Calculations on a neutral O<sub>i</sub> center in TiCdTeO<sub>6</sub> (P312) (27-atom supercell, referenced to the pure elements) with GGA-PBEsol yield a formation energy E<sub>f</sub> of 1.63 eV.

With vdW-DF-C09, we obtain for a neutral V<sub>Sc</sub> center in Pd<sub>2</sub>Pt<sub>5</sub>Sc (I4/mmm) (32-atom supercell, referenced to the pure elements) (remark: doubtful: it includes the strain energy of another functional's geometry) a formation energy E<sub>f</sub> of 5.90 eV.

With HSE, we obtain for a neutral Si vacancy (site 1 of 8) in TiV2WSi8 (P2) (36-atom cell, from the pure elements) (remark: doubtful: it includes the strain energy of another functional's geometry) a formation energy E<sub>f</sub> of 1.69 eV.

With rVV10, we obtain for a neutral Mo vacancy (site 1 of 2) in Mo3VTe8 (P-6m2) (36-atom cell, from the pure elements) (remark: doubtful) a formation energy E<sub>f</sub> of 3.07 eV.

Calculations on a neutral Ga<sub>In</sub> center (site 1 of 5) in ordered In<sub>0.625</sub>Ga<sub>0.375</sub>Te<sub>0.5</sub>Se<sub>0.5</sub> (Cm) (48-atom supercell, referenced to the pure elements) with r²SCAN+D3(BJ) yield a formation energy E<sub>f</sub> of 0.28 eV.

With GGA-PBEsol, we obtain for a neutral Sn<sub>Pd</sub> center in Sn<sub>2</sub>Pd (Fm-3m) (24-atom host supercell, Sn-rich regime) (remark: doubtful) a formation energy E<sub>f</sub> of 0.95 eV.

With GGA-PBEsol, we obtain for a neutral Li<sub>i</sub> center in CsGeO<sub>6</sub>I (P312) (27-atom supercell, referenced to the pure elements) a formation energy E<sub>f</sub> of -2.24 eV.

Calculations on a neutral V<sub>S</sub> center in In<sub>2</sub>CuS<sub>2</sub>Se<sub>2</sub> (C2) (35-atom supercell, referenced to the pure elements) with GGA-PBEsol yield a formation energy E<sub>f</sub> of 1.13 eV.

With vdW-DF2, we obtain for a neutral Al-on-In antisite in InAl5P2As4 (P3m1) (48-atom cell, from the pure elements) (remark: doubtful: it includes the strain energy of another functional's geometry) a formation energy E<sub>f</sub> of -1.84 eV.

With PBEsol+D3, we obtain for a neutral V<sub>Ga</sub> center (site 1 of 3) in Ga<sub>3</sub>In<sub>3</sub>Se<sub>5</sub>Te (P3m1) (48-atom supercell, referenced to the pure elements) (remark: doubtful: it includes the strain energy of another functional's geometry) a formation energy E<sub>f</sub> of 2.08 eV.

Calculations on a neutral Zn vacancy (site 1 of 4) in HgZn2SSe2 (Pm) (24-atom cell, from the pure elements) with GGA-PBEsol yield a formation energy E<sub>f</sub> of 2.97 eV.

With r²SCAN, we obtain for a neutral Ge vacancy (11-fold site) in Ti2Fe3Ge2 (R3m) (28-atom cell, from the pure elements) (remark: doubtful: it includes the strain energy of another functional's geometry) a formation energy E<sub>f</sub> of 4.25 eV.

Calculations on a neutral Hg<sub>Te</sub> center (site 6 of 6) in Hg<sub>5</sub>CdTe<sub>6</sub> (P1) (24-atom supercell, referenced to the pure elements) with PET-MAD-S 1.6 (machine-learned potential) yield a formation energy E<sub>f</sub> of 1.55 eV.

Calculations on a neutral V<sub>Te</sub> center (5-fold site) in CdLaCsTe<sub>3</sub> (Cmcm) (36-atom supercell, referenced to the pure elements) with r²SCAN yield a formation energy E<sub>f</sub> of 2.58 eV.

With DFT-LDA, we obtain for a neutral W-on-V antisite (5-fold site) in W2V2S5Te3 (Pm) (24-atom cell, from the pure elements) (remark: doubtful: it includes the strain energy of another functional's geometry) a formation energy E<sub>f</sub> of 0.32 eV.

With r²SCAN+SOC, we obtain for a neutral V<sub>Ti</sub> center in WTi<sub>2</sub>Ge<sub>2</sub> (P4/mbm) (30-atom supercell, referenced to the pure elements) (remark: doubtful: it includes the strain energy of another functional's geometry) a formation energy E<sub>f</sub> of 2.96 eV.